According to rigid-ion Morse (force field), ordered Mg0.125Zn0.875O in Fm-3m, No. 225 has an energy of mixing from ZnO and MgO in the Fm-3m structure of 0.92 meV/atom.